Calculated properties

cubic PbTiO₃ [No. 221], keeping the PbSnO₃ lattice | PBE | calculated lowest direct bandgap: 1.761 eV
HfMgZn4 [Pmma] | PBE | calculated band gap: 0.00 eV